Simulation summary

[rev-vdW-DF2] hydroxylated (101) face of α-cristobalite SiO2 with 4.9 OH nm⁻² present as single silanols, band of the bend of OH bonded to Hf and Si (mixed with the torsion of OH bonded to B; the lower in wavenumber of 2 such; one mode per cell) at the reacting site after the step B-O-H* + Hf(NMe2)4 → B-O-Hf(NMe2)3* + HNMe2 (earlier: BCl3 binds at O-H and loses Cl as HCl, then H2O replaces the grafted group's Cl with OH, releasing HCl (twice)), simulation cell of 1.6 nm² (remark: not checked against measurements; the product may have lower forms; less sure, as it couples to atoms that were held): infrared intensity (per cell, field normal to the surface) = 30 km/mol
[PBEsol] Si(001)-2×1 with adsorbed H on all spectator sites, band of the antisymmetric Ge-H stretch of GeH3 bonded to Sn (2 modes per cell) at the reacting site after the step Ge2H6(g) → GeH3* + GeH3* (at the two atoms of one dimer (bare Si and bare Sn)), simulation cell of 2.4 nm² (remark: not checked against measurements; the product may have lower forms; rough, from few k-points): infrared intensity (per cell, summed over both in-plane directions) = 210 km/mol
[rev-vdW-DF2] adsorbate-free Rh(111), band of the rock of CH3 bonded to Al and Rh (the lower in wavenumber of 2 such; one mode per cell) at the reacting site after the step AlMe3 → AlMe2* + Me*, simulation cell of 1.0 nm² (remark: not checked against measurements; the product may have lower forms): infrared intensity (per cell, field normal to the surface) = 1.6 km/mol
[r²SCAN+rVV10] bare Mo(110), band of the O-C stretch of CH3 bonded to O (one mode per cell) at the reacting site before the step OMe* → O* + CH3* (earlier: OMe is adsorbed alone), 1.1 nm² cell (remark: not checked against measurements): infrared intensity (per cell, field normal to the surface) = 48 km/mol
[PBEsol] Si0.25Ge0.75(001)(2×1) with chemisorbed H on all spectator sites, band of the scissor of BH2 bonded to two Si (one mode per cell) at the reacting site after the step B2H6(g) → BH3* + BH3(g) (at the two atoms of one dimer (bare Si and bare Si)), simulation cell of 2.5 nm² (remark: not checked against measurements; the product may have lower forms; rough, from few k-points): infrared intensity (per cell, summed over both in-plane directions) = 2.8 km/mol
[rev-vdW-DF2] adsorbate-free Ru(0001), band of the Si-F stretch of F bonded to Si (the higher in wavenumber of 2 such; one mode per cell) at the reacting site before the step F* + SiF3* → SiF4 (earlier: SiF4 dissociates at its bond to F), simulation cell of 1.0 nm² (remark: not checked against measurements): infrared intensity (per cell, field normal to the surface) = 69 km/mol
[r²SCAN+rVV10] amorphous InGaZnO4 with 6.9 OH per nm², band of the Ga-O stretch of O bonded to Ga and Si (mixed with the Si-O stretch of O bonded to Ga and Si; one mode per cell) at the reacting site before the step O-SiH3* + H2O → O-SiH2(OH)* + H2 (earlier: SiH3(NiPr2) binds at O-H and loses NiPr2 as HNiPr2), 1.2 nm² cell (remark: not checked against measurements; one small patch, and a learned potential made the glass): infrared intensity (per cell, field normal to the surface) = 5.2 km/mol
[rev-vdW-DF2] β-Si3N4(0001) (NH2: 6.0 nm⁻², NH: 6.0 nm⁻²), band of the symmetric Si-N stretch of N bonded to Hf and two Si (one mode per cell) at the reacting site before the step N-H* + N-Hf(NH2)3* → (N)2Hf(NH2)2* + NH3 (earlier: HfCl4 binds at N-H and loses Cl as HCl, then NH3 replaces the grafted group's Cl with NH2, releasing HCl (three times)), simulation cell of 1.5 nm² (remark: not checked against measurements): infrared intensity (per cell, field normal to the surface) = 51 km/mol
[PBEsol] hydroxylated m-HfO2(-111) (2.3 terminal OH and 2.3 μ-OH per nm²), band of the Hf-O stretch of O bonded to Hf and Mo (mixed with the skeletal bend at Mo bonded to four F and three O; symmetric Mo-F stretch of F bonded to Hf and Mo; one mode per cell) at the reacting site after the step O-MoF5* + H2O → O-MoF4(OH)* + HF (earlier: MoF6 binds at O-H and loses F as HF), simulation cell of 1.3 nm² (remark: not checked against measurements; other bonds also changed, which the equation doesn't show; the product may have lower forms; less sure, as it couples to atoms that were held): infrared intensity (per cell, field normal to the surface) = 21 km/mol
[rev-vdW-DF2] hydroxylated alpha-Al2O3 (0001) carrying 15.3 × 10¹⁴ bridging OH/cm², band of the O-H stretch of weakly hydrogen-bonded OH bonded to two Al (the higher in wavenumber of 2 such; one mode per cell) at the reacting site before the step O-SiMe3* + TiCl4 → O-TiCl3* + SiMe3Cl (earlier: SiMe3(NMe2) binds at O-H and loses NMe2 as HNMe2), simulation cell of 1.4 nm² (remark: not checked against measurements): infrared intensity (per cell, field normal to the surface) = 54 km/mol
[rev-vdW-DF2] adsorbate-free Al(111), band of the symmetric C-H stretch of CH3 bonded to Al (one mode per cell) at the reacting site after the step SiMe3* → SiMe2* + Me* (earlier: SiMe3(NMe2) dissociates at its bond to NMe2), simulation cell of 1.1 nm² (remark: not checked against measurements; the product may have lower forms): infrared intensity (per cell, field normal to the surface) = 6.7 km/mol
[PBEsol] bare Ge(100), with buckled dimers (p(2×2)), band of the rock of CH3 bonded to N (the 2nd highest in wavenumber of 4 such; one mode per cell) at the reacting site after the step SiMe3(NMe2) → SiMe3* + NMe2*, 1.3 nm² cell (remark: not checked against measurements; the product may have lower forms): infrared intensity (per cell, field normal to the surface) = 3.1 km/mol
[PBEsol] adsorbate-free Ir(111), band of the antisymmetric Si-C stretch of CH3 bonded to Si (mixed with the rock of CH3 bonded to Si; one mode per cell) at the reacting site after the step SiMe3* → SiMe2* + Me* (earlier: SiMe3(NMe2) dissociates at its bond to NMe2), simulation cell of 1.0 nm² (remark: not checked against measurements; the product may have lower forms): infrared intensity (per cell, field normal to the surface) = 0.0 km/mol